| Formula | Space group | System | expt. | Functional | Remark | Result |
|---|---|---|---|---|---|---|
| Hf₂S₂SeTe | P3m1, no. 156 | point defect Cl_Te, 1-in-4 replacement | - | DFT-r2SCAN | doubtful: it includes the strain energy of another functional's geometry | substitutional energy -1.21 eV |
| cadmium selenide (CdSe) | - | (101̄0) thin film, approximately 15 Å thick, with S on the outermost Se sites | - | RPBE | - | ionization potential (IP) 5.78 eV |
| LaGd₃O₆ | Pm, no. 6 | point defect V_O⁰ (site 3 of 6), supercell size: 30 atoms | - | DFT-PBE | - | calculated largest gap near EF 2.432 eV; calculated E_LUMO − E_HOMO 0.204 eV |
| AlIn5N3P3 | P31m | - | - | DFT-PBE | - | calculated density 5.137 g/cc; mean NN distance 2.225 Å; a-axis length 6.553 Å; unit cell dimension c 6.397 Å; mean nearest-neighbor distance dNN(Al) 2.002 Å; mean nearest-neighbor distance dNN(In) 2.268 Å |
| AuSb2GaTe5 | P3m1 | neutral Te vacancy (site 4 of 5), 36-atom cell | - | r²SCAN+rVV10 | - | mean density of states in a window of roughly ±0.4 eV centred on EF 0.425 states/eV per atom |
| HfZrSe₄ | P2₁/m, no. 11 | 2D sheet, 2L | - | PBE+D3(BJ) | - | energy of cleavage 0.48 J m⁻² |
| AuAg3 | P63/mmc | (0001) surface, 11.8 Å film | - | revPBE | doubtful: it includes the strain energy of another functional's geometry | surface energy σ 0.54 J m⁻² |
| hexagonal lithium phosphide | P6₃/mmc, no. 194 | (112̄0) surface, film thickness 10.6 Å | - | DFT-PBE | - | surface energy σ 0.74 J m⁻² |
| K | Im-3m | - | density 0.862 g/cm³ (at STP) | DFT-PBEsol | - | calculated density 0.940 g/cc |
| Al₅P₃As₂ | I4̄m2, no. 119 | point defect Al_P⁰ (site 1 of 2), supercell size: 50 atoms | - | DFT-PBEsol | - | total magnetic moment per cell 2 μ_B; largest atomic spin magnetic moment 0.236 μ_B |
| Cs5ClBr4 | I4/m | (100) surface, 16.9 Å film | - | DFT-PBEsol | - | E_vac − E_CBM 1.38 eV |
| WMoC | P3m1, no. 156 | (112̄0) surface, film thickness 7.6 Å | - | WC | - | calculated bandgap 0.00 eV |